Compound; Symmetry; Case; Theory; Specific surface energy [J/m²]
BaCaSn2; Cmcm; (021) surface; r2SCAN meta-GGA; 0.42
CsAuSnS3; C2/m; (110) surface; r²SCAN+rVV10; 0.18
TiSn15H64(-111) surface; P1, no. 1; -; r²SCAN+rVV10; 0.07
NaSnN(10-10) surface; P6_3mc, no. 186; -; r²SCAN+rVV10; 1.02
Cu3TaSe2S2(001) surface; Cmm2, no. 35; -; r2SCAN meta-GGA; 0.48
Cd2Si2SbAs3(101) surface; C2, no. 5; -; r²SCAN+rVV10; 0.73
zinc orthotitanate (Zn2TiO4); Imma, no. 74; (101) facet; r2SCAN meta-GGA; 1.10
Sc2Ti2O7(111) surface; C2/m, no. 12; -; r²SCAN+rVV10; 1.18
SbPO2F6(100) surface; P-1, no. 2; -; r²SCAN+rVV10; 0.12
Zr6Co2N(001) surface; P2_1/c, no. 14; spin-paired calculation; r2SCAN meta-GGA; 2.02
Sr24Hf5SnO36(10-10) surface; P-3, no. 147; -; r2SCAN meta-GGA; 1.05
In32GeP31(311) surface; P-43m, no. 215; -; r²SCAN+rVV10; 0.97
FeB-type hafnium monosilicide(110) surface; -; -; r2SCAN meta-GGA; 1.89
TaTc(100) surface; Pm-3m, no. 221; -; r2SCAN meta-GGA; 3.39
Co4MnS8(42-3) surface; C2/m, no. 12; -; r2SCAN meta-GGA; 0.60
dibromodichlorosilane (SiBr2Cl2); P2_1/c, no. 14; (111) facet; r²SCAN+rVV10; 0.09